First-principles data

rev-vdW-DF2 run on Ge2C3 (R3m), under biaxial strain of -2.25% in the (0001) plane, other dimensions fixed finished: density of states within about 0.2 eV of the Fermi level = 0.119 states/eV per atom, energy relative to the unstrained cell = 14.73 meV/atom, mean in-plane stress, positive in tension = -9.553 GPa
GGA-PBE run on WCrN (P4/nmm) finished: density of states within about 0.2 eV of the Fermi level = 0.521 states/eV per atom
r2SCAN+rVV10 run on MgCu2 (I4/mmm) finished: density of states within about 0.2 eV of the Fermi level = 0.300 states/eV per atom, mean Fermi velocity = 10.97 10⁵ m/s
PBEsol+D3(BJ) run on SnCuO2 (Pm) (remark: doubtful) finished: density of states within about 0.2 eV of the Fermi level = 0.264 states/eV per atom
PBE+D3(BJ) run on VSSe (P3m1) (remark: doubtful) finished: density of states within about 0.2 eV of the Fermi level = 0.652 states/eV per atom, largest spin moment on one atom = 0.470 μB
PBE+D3(BJ) run on Au2In3Sn (R3m), +1.5% strain along [1-100], no Poisson relaxation finished: density of states within about 0.2 eV of the Fermi level = 0.359 states/eV per atom
GGA-PBEsol run on Sr2RuPbO6 (I4/m) (remark: doubtful) finished: density of states within about 0.2 eV of the Fermi level = 0.240 states/eV per atom, spin polarisation near the Fermi level = -56.61 %
GGA-PBEsol run on B1 YS finished: density of states within about 0.2 eV of the Fermi level = 0.442 states/eV per atom, mean Fermi velocity = 8.965 10⁵ m/s, Drude plasma energy (mean over directions) = 6.965 eV, resistivity times mean free path, ρλ (mean over directions) = 9.731 10⁻¹⁶ Ω m²
TPSS run on TaWSi4 (C2/m) finished: density of states within about 0.2 eV of the Fermi level = 0.240 states/eV per atom
r²SCAN run on B2 TiRu (Pm-3m), +1.6% biaxial strain in the (110) plane, other dimensions held finished: density of states within about 0.2 eV of the Fermi level = 0.240 states/eV per atom, mean Fermi velocity = 6.422 10⁵ m/s, energy relative to the unstrained cell = 11.62 meV/atom, mean in-plane stress, positive in tension = 7.777 GPa
optB88-vdW run on W3Se4Te2 (P3m1) finished: density of states within about 0.2 eV of the Fermi level = 0.385 states/eV per atom
r²SCAN run on Hf2CSi (Pmm2) finished: density of states within about 0.2 eV of the Fermi level = 0.342 states/eV per atom, mean Fermi velocity = 3.196 10⁵ m/s
GGA-PBE run on Zn2HfZrO6 (P4/mmm) (remark: doubtful) finished: density of states within about 0.2 eV of the Fermi level = 0.230 states/eV per atom
AM05 run on ZrOs (Pm-3m) finished: density of states within about 0.2 eV of the Fermi level = 0.202 states/eV per atom, mean Fermi velocity = 9.461 10⁵ m/s
r²SCAN run on Ta6CN2 (P312), under biaxial strain of +1.6% in the (10-10) plane finished: density of states within about 0.2 eV of the Fermi level = 0.291 states/eV per atom, energy relative to the unstrained cell = 11.73 meV/atom, mean in-plane stress, positive in tension = 8.387 GPa
GGA-PBE run on LiLaSnP2 (Pmmm), cell parameters taken from LiLaPbP2 finished: density of states within about 0.2 eV of the Fermi level = 0.319 states/eV per atom